Simulation summary

| formula | symmetry | system | functional | result |
|---|---|---|---|---|
| Cu2HfS3(010) surface | P2_1/m | film thickness 3.6 Å | r²SCAN+D3(BJ) | electron affinity 4.16 eV |
| CoAgCu | C2/m | neutral Cu-on-Co antisite (CuCo), supercell of 36 atoms | HISS | density of states within about 0.4 eV of the Fermi level 0.212 states/eV per atom; spin polarisation near the Fermi level -11.64 %; net spin moment of the cell 21.43 μB; largest spin moment on one atom 2.001 μB |